First-principles data

- Cs2RbAg2F7 (No. 139): HSE largest sphere-integrated Ag moment magnitude 0.54 Bohr magnetons, largest sphere-integrated F moment magnitude 0.13 Bohr magnetons